At the WC level, Fe2CuPdN (P4/mmm) (remark: doubtful: it includes the strain energy of another functional's geometry) shows a ΔE_mix vs. Pm-3m Cu3PdN and Pm-3m Fe3PdN of 25.46 meV per atom.